crystal & space group & theory & shear modulus [GPa] & Young's modulus [GPa] & observed \\
\hline
cubic titanium trialuminide & - & DFT (PBEsol) & 75 & 184 & TiAl3 (tI8, I4/mmm): shear modulus = 93 GPa (polycrystal, average of single-crystal constants); TiAl3 (I4/mmm): Young's modulus = 215 GPa \\
SrPbO3 & Imma & r²SCAN+rVV10 & 49 & 129 & - \\
Zr7GeO16 & P1 & r2SCAN meta-GGA & 79 & 207 & - \\
RbBaPO4 (rubidium barium phosphate) & Pnma & r²SCAN+rVV10 & 33 & 86 & - \\
VW2MnB4 & Pmm2 & r2SCAN meta-GGA & 215 & 521 & - \\
BiPt2Te3 & P-3m1 & r2SCAN meta-GGA & 26 & 68 & - \\
Sr3Al3Si2 & Cmcm & r2SCAN meta-GGA & 37 & 88 & - \\
SrHf(BO3)2 & R-3 & r²SCAN+rVV10 & 52 & 135 & - \\
AgCoPO4 & P-1 & r²SCAN+U & 34 & 91 & - \\
Zr3RhN & Cmcm & r2SCAN meta-GGA & 76 & 199 & - \\
Ir4ZnGa3 & P4/mmm & r2SCAN meta-GGA & 104 & 273 & - \\
ZrCr2Al20 & Fd-3m & r2SCAN meta-GGA & 56 & 141 & - \\
K2CaPbO4 & P2/c & r²SCAN+rVV10 & 46 & 117 & - \\
LaPt6Ga4 & P-6m2 & r2SCAN meta-GGA & 45 & 125 & - \\
double perovskite Ba2CoMoO6 & - & r²SCAN+U & 68 & 176 & - \\
Sr3CaTi4O12 & Pm & r2SCAN meta-GGA & 83 & 211 & - \\
TcAl6 & Cmcm & r2SCAN meta-GGA & 73.7 & 183 & - \\
Li2BaPt3 & P6/mmm & r2SCAN meta-GGA & 42 & 109 & - \\
Ta2Fe3Ga & P6_3/mmc & r2SCAN meta-GGA & 106 & 268 & - \\
Ho2NBr2 & R-3m & r²SCAN+rVV10 & 27 & 67 & - \\
AgTaWO6 & Ima2 & r²SCAN+U & 52 & 135 & - \\
NiRhBi2 & P-3m1 & r2SCAN meta-GGA & 42 & 112 & - \\
TiMn2Al5 & P4/mmm & r2SCAN meta-GGA & 52 & 134 & - \\
ordered BeGeAs0.5P1.5 & C2 & r²SCAN+rVV10 & 68 & 162 & - \\